{"compound": "HfZrGa2", "space_group": "C2", "system": "neutral Ga vacancy (next to 2 Ga, 2 Hf and 5 Zr), 32-atom cell, from the pure elements", "method": "DFT-LDA", "remark": "doubtful: it includes the strain energy of another functional's geometry", "formation energy [eV]": 3.42}